Simulation summary

compound & space group & case & method & remark & result & measured \\
\hline
Ti$_2$SiGeO$_8$ & I-4m2, No. 119 & - & HSE06 & doubtful & orientationally averaged effective hole mass (harmonic average) 1.903 mₑ & - \\
KPH & P1, No. 1 & +3% uniaxial strain parallel to [100] & PBEsol+D3(BJ) & doubtful & orientationally averaged effective hole mass (harmonic average) 2.251 mₑ & - \\
Ti$_2$N$_2$O & Cmc2$_1$, No. 36 & - & PBEsol & doubtful & orientationally averaged effective hole mass (harmonic average) 1.901 mₑ & - \\
cadmium(II) sulfide & I-4m2, No. 119 & keeping the MnS lattice & r2SCAN & - & orientationally averaged effective hole mass (harmonic average) 0.383 mₑ; elastic stiffness constant C$_{11}$ 135.1 GPa; elastic stiffness constant C$_{12}$ 123.2 GPa; elastic stiffness constant C$_{13}$ 127.5 GPa; elastic stiffness constant C$_{33}$ 120.4 GPa; elastic stiffness constant C$_{44}$ 7.90 GPa & unstrained CdS (phase not stated): hole mass 0.8 m_e (weighted average) \\
C$_8$H$_{14}$O$_4$ & P1, No. 1 & at 2 gigapascals & SOGGA11 & doubtful & orientationally averaged effective hole mass (harmonic average) 4.423 mₑ & - \\
tetragonal CHN & - & at 1 gigapascals & r2SCAN+D3(BJ) & doubtful & orientationally averaged effective hole mass (harmonic average) 2.389 mₑ & - \\
Rb2Na3Br5 & C2/m & -0.5% uniaxial strain along [001] & r2SCAN & - & orientationally averaged effective hole mass (harmonic average) 1.392 mₑ; strain energy 0.070 meV per atom; σ (uniaxial, tension positive) -0.113 GPa & - \\
Mo$_2$Se$_3$Te & R3m, No. 160 & - & rVV10 & - & orientationally averaged effective hole mass (harmonic average) 1.189 mₑ & - \\
CuBi$_3$O$_6$ & P2/m, No. 10 & - & optB88-vdW+U & - & orientationally averaged effective hole mass (harmonic average) 1.380 mₑ & - \\
Cs$_2$LiYI$_6$ & Fm-3m, No. 225 & +1% uniaxial strain parallel to [110] & MS-PBEl & doubtful & orientationally averaged effective hole mass (harmonic average) 1.108 mₑ & - \\
Mg$_2$SnSiN$_4$ & I-42m, No. 121 & at 1.5 gigapascals & r2SCAN & - & orientationally averaged effective hole mass (harmonic average) 1.381 mₑ & - \\
CsLiZrF$_6$ & P312, No. 149 & (0001) plane strained biaxially by +3%, remaining dimensions unchanged & revTPSS & - & orientationally averaged effective hole mass (harmonic average) 3.403 mₑ & - \\
C4H16B5NO11 & P1 & -0.75% biaxial strain in the (001) plane & HSE06+D3 & doubtful & orientationally averaged effective hole mass (harmonic average) 7.228 mₑ & - \\
ScGaInYN4 & Pm & - & PBEsol & - & orientationally averaged effective hole mass (harmonic average) 0.886 mₑ; Hill-averaged shear modulus G$_H$ 44.16 GPa; polycrystalline Young's modulus (Hill) 119.6 GPa; Hill-averaged Poisson ratio 0.355; longitudinal sound speed in the polycrystalline material 6.067 km s⁻¹ & - \\
HgBe$_2$Te$_3$ & Imm2, No. 44 & - & PBEsol & - & orientationally averaged effective hole mass (harmonic average) 0.282 mₑ; Hill-averaged shear modulus G$_H$ 28.44 GPa; polycrystalline Young's modulus (Hill) 72.39 GPa; Hill-averaged Poisson ratio 0.273; longitudinal sound speed in the polycrystalline material 3.737 km s⁻¹ & - \\
ordered PbS$_{0.25}$Se$_{0.25}$Te$_{0.5}$ & I4/mmm, tetragonal & - & r2SCAN & - & orientationally averaged effective hole mass (harmonic average) 0.140 mₑ; relative energy vs. P4/mmm ordering -15.32 meV per atom & - \\
IGZO & R3m, No. 160 & (11-20) plane strained biaxially by +3% & BLYP & - & orientationally averaged effective hole mass (harmonic average) 0.817 mₑ; strain energy 15.63 meV per atom; mean biaxial stress (tension positive) 6.487 GPa & - \\
C$_{14}$H$_{10}$B$_2$Cl$_4$O$_4$ & P-1, No. 2 & - & r2SCAN+D3(BJ) & doubtful & orientationally averaged effective hole mass (harmonic average) 3.690 mₑ & - \\
MgZn$_3$W$_4$S$_{16}$ & C2, No. 5 & - & r2SCAN & doubtful & orientationally averaged effective hole mass (harmonic average) 0.527 mₑ & - \\
RbBr & R3m & - & SOGGA & - & orientationally averaged effective hole mass (harmonic average) 1.556 mₑ & - \\
Y$_2$InGa$_2$N$_5$ & I4mm, No. 107 & - & r2SCAN & doubtful & orientationally averaged effective hole mass (harmonic average) 0.886 mₑ & - \\
RuFeP$_4$ & P2/m, No. 10 & (001) plane strained biaxially by -1% & rMS-RPBEl & - & orientationally averaged effective hole mass (harmonic average) 0.355 mₑ; strain energy 4.081 meV per atom; mean biaxial stress (tension positive) -4.914 GPa & - \\
SrSnF$_6$ & R-3, No. 148 & - & PBEsol & doubtful & orientationally averaged effective hole mass (harmonic average) 6.118 mₑ & - \\
CdPb2Br6 & R-3m & - & r2SCAN & - & orientationally averaged effective hole mass (harmonic average) 1.219 mₑ & - \\